Computed values

According to PBEsol on r2SCAN+rVV10 geometries, the 6-cation-layer rutile (P42/mnm) TiO2(110) slab in vacuum (2×1 surface cell, unpassivated, 2 N substituting O plus 1 O vacancy per 38 Å² cell, dopants in the outermost cation layer) (remark: not checked against measurements) has a nitrogen incorporation energy with uptake of NH3 and release of H2O of 2.237 eV per N and a doping-induced change in the vacuum level difference (dopant-side surface minus opposite surface) of -0.72 eV.
At the LDA on r2SCAN+rVV10 geometries level, a β-Ga2O3(100) slab in vacuum (6 cation layers, bulk space group C2/m) (indexed on a 12.2 × 3.0 × 5.8 Å cell, 2×1 cell, bare, doped with 2 N for O and 1 O vacancy per 35 Å² cell, dopants in the middle layers) (remark: not checked against measurements) shows a nitrogen incorporation energy with uptake of NH3 and release of H2O of 2.253 eV per N and an abs. change in face-to-face E_vac offset (doped vs. undoped) of 1.20 eV.
At the one-shot HSE06 on r2SCAN+rVV10 orbitals and geometries level, the 6-cation-layer rutile (P42/mnm) GeO2(110) slab in vacuum (p(2×1), clean surfaces, 2 substitutional N at O sites with 1 O vacancy per 36 Å² cell, dopants in the second cation layer from the surface) (remark: not checked against measurements) shows a nitrogen incorporation energy with uptake of NH3 and release of H2O of 2.028 eV per N.
At the r2SCAN on r2SCAN+rVV10 geometries level, a freestanding (010)-oriented Hf0.5Zr0.5O2 thin film 6 cation layers thick, cut from the ferroelectric orthorhombic Pca2_1 phase (polar axis c, Hf and Zr in alternate planes, 2×1 cell, bare, doped with 2 N for O and 1 O vacancy per 53 Å² cell, dopants in the outermost cation layer) (remark: not checked against measurements) shows a nitrogen incorporation energy with uptake of NH3 and release of H2O of 2.662 eV per N and a doping-induced change in the vacuum level difference (dopant-side surface minus opposite surface) of -0.67 eV.